## CuAgAu2 (P4/mmm)
r²SCAN results
highest phonon energy: 24 meV

## ZrNiP2 (P4/nmm, #129)
r²SCAN results
highest phonon energy: 46 meV

## NdZn3 (Pnma, #62)
r²SCAN results
highest phonon energy: 25 meV

## InSnSb (P3m1, #156)
r²SCAN results
highest phonon energy: 17 meV

## Pd5SnSi (P4/mmm, #123)
r²SCAN results
highest phonon energy: 44 meV

## Sc8Te (P-62m)
PBEsol+SOC results
highest phonon energy: 32 meV

## CdI2-type RhTe2
r²SCAN results
highest phonon energy: 24 meV

## La2InGe2 (P4/mbm, #127)
r²SCAN results
highest phonon energy: 27 meV

## Rh3Zn2Sn (P-3m1, #164)
PBEsol+SOC results
highest phonon energy: 30 meV

## MgZn2-type ZrRe2
PBEsol+SOC results
highest phonon energy: 32 meV

## Sc3GeS2 (Immm, #71)
r²SCAN results
highest phonon energy: 37 meV

## MgRuSn4 (I4/mcm, #140)
r²SCAN results
highest phonon energy: 35 meV

## Mg4AuIn2 (I4/mmm, #139)
r²SCAN results
highest phonon energy: 35 meV

## Y4CN (Imma, #74)
r²SCAN results
highest phonon energy: 60 meV

## Y5SbP4 (R-3m)
r²SCAN results
highest phonon energy: 39 meV

## Sc4Bi3Te (Cmmm, #65)
PBEsol+SOC results
highest phonon energy: 27 meV

## TaIrGa (P-62m, #189)
r²SCAN results
highest phonon energy: 30 meV

## YbZn2Sb2 (P-3m1, #164)
PBEsol+SOC results
highest phonon energy: 22 meV

## Er3Ni6Al2 (Im-3m)
r²SCAN results
highest phonon energy: 44 meV

## BaAl2 (Fd-3m, #227)
r²SCAN results
highest phonon energy: 30 meV

## Nb7P4 (C2/m, #12)
GGA-PBEsol results
highest phonon energy: 56 meV

## chalcopyrite ZnSiP2 (I-42d), holes
PBEsol on HSE06 bands+SOC results
remark: The power factor isn't converged with the carriers' mesh of wavevectors
highest phonon energy: 63 meV

## B3 ZnO, conduction electrons
PBEsol on HSE06 bands results
highest phonon energy: 71 meV

## BaAuGa (P213, #198)
PBEsol+SOC results
highest phonon energy: 26 meV

## Nb3Ru4Cu (I4/mmm, #139)
r²SCAN results
highest phonon energy: 36 meV

## LaPtGe (I41md, #109)
r²SCAN results
highest phonon energy: 28 meV

## Ta2Nb3Mo2 (R-3m, #166)
r²SCAN results
highest phonon energy: 29 meV

## LaNi2GeAs (P4/nmm, #129)
r²SCAN results
highest phonon energy: 31 meV

## HfTi2N (Cmmm)
r²SCAN results
highest phonon energy: 81 meV

## Ti4As3 (I-43d, #220)
r²SCAN results
highest phonon energy: 34 meV

## Ca2NiPt2 (Immm, #71)
r²SCAN results
highest phonon energy: 34 meV

## ThRhSn (P-62m, #189)
r²SCAN results
highest phonon energy: 26 meV